According to DFT-PBEsol, Sc$_4$ZrAu (P4/mmm) has a lowest optical-branch frequency at the BZ center (negative for an imaginary mode) of 56.40 cm⁻¹. At the MACE-MPA-0 (machine-learned potential) level, Au3GaSbBi (P21/m) shows a Voigt–Reuss–Hill shear modulus of 12.90 GPa, a Young's modulus E in the Hill approximation of 35.98 GPa, a Hill-averaged Poisson ratio of 0.394, a v$_L$ (polycrystal) of 2.482 km s⁻¹, a transverse elastic wave velocity in the polycrystal of 1.036 km s⁻¹ and an elastic-constant Debye temperature T$_D$ of 123.0 K.